First-principles data

Formula & Space group & System & Functional & Result \\
\hline
B2NAs & P-4m2 & - & r2SCAN meta-GGA & calculated smallest direct gap 0.155 eV \\
BN & P-6m2 & -4.5% biaxial strain in the (0001) plane & optB88-vdW & energy relative to the unstrained cell 137.6 meV/atom; mean in-plane stress, positive in tension -60.81 GPa \\